Q: What does r2SCAN+rVV10 give for Ra2ThS4 in Pbam, No. 55?
A: The hole eff. mass (b direction) is 1.9 m0, the c-axis hole effective mass is 2.7 m0 and the mh* (∥ a) is 3.6 m0.

Task: estimate the r2SCAN+rVV10 result for SiTe2 in P21/c, No. 14.
Answer: m*h (3° off [10−1]) 0.47 m0, hole eff. mass (b direction) 0.83 m0 and m*h (3° off [101]) 0.88 m0

Task: estimate the r2SCAN+rVV10 result for Ba3Sn2P4 in P21/c, No. 14.
Answer: m*h (13° off [10−1]) 1.2 m0, hole eff. mass (b direction) 2.9 m0 and m*h (13° off [101]) 3.2 m0

Task: estimate the r2SCAN+rVV10 result for Ir(HF2)F4 in C2/m, No. 12.
Answer: m*h (3° off [101]) 30 m0 and hole eff. mass (b direction) 31 m0